Computed values

vdW-DF3-opt1 predicts that intermetallic V2CuGa (space group P2_1/m) has a density of states within about 0.2 eV of the Fermi level of 0.636 states/eV per atom.
DFT (PBEsol) predicts that a (110)-oriented film of intermetallic MgY2Ag (slab thickness of about 10 Å) has a density of states within about 0.2 eV of the Fermi level of 1.093 states/eV per atom.
r²SCAN+SOC predicts that the (10-10) surface of Ba5Ca (space group P-62m) (19.1 Å film) (remark: doubtful: the cells may differ in a second way, such as a distortion that only some of them made, so their differences needn't come from the stated change) has a density of states within about 0.2 eV of the Fermi level of 1.634 states/eV per atom.
DFT (PBEsol) gives a (101)-oriented film of intermetallic Ta5W4Zn (approximately 13 Å thick, {510} in cubic notation, with niobium replacing the outermost tantalum) a density of states within about 0.2 eV of the Fermi level of 0.722 states/eV per atom.